First-principles data

Ge2As2Te5 in P-3m1, vanadium-for-Ge substitution, 1 of 8 replaced
functional: r2SCAN+rVV10
ΔE_sub: -0.94 eV

ZrSi2 in C2/c, V substituting for Zr, 1 in 10
functional: r²SCAN
ΔE_sub: 1.95 eV

TiMo3 in Cmmm
functional: GGA-PBEsol
formation energy per atom: -0.07 eV atom⁻¹

cubic TiAl3, Ni_Al defect, 1 of 24 replaced
functional: HISS
N(E) within ~0.4 eV of E_F: 0.344 states/eV per atom

KH3Cu2P2O8F2 in C2/m, F_i⁰ defect, 36-atom host supercell
functional: MS-B86bl
total spin magnetic moment of the cell: 4.999 μ_B
largest atomic spin magnetic moment: 0.891 μ_B

Mg2YBiO6 in R3, Y_Mg⁰ defect (site 1 of 2), 40-atom host supercell
functional: HSE
calculated largest E_g near the Fermi energy: 3.155 eV
calculated energy separation between the highest filled and lowest empty states: 0.000 eV

BaAuSn3 in I4mm, Cd_Au defect, 1 of 5 replaced
functional: GGA-PBEsol
remark: doubtful
ΔE_sub: 0.88 eV

Rh2In3, thin (0001)-oriented layer, around 11 angstroms thick, outermost indium swapped out for aluminum
functional: GGA-PBEsol
E_vac − E_F: 4.63 eV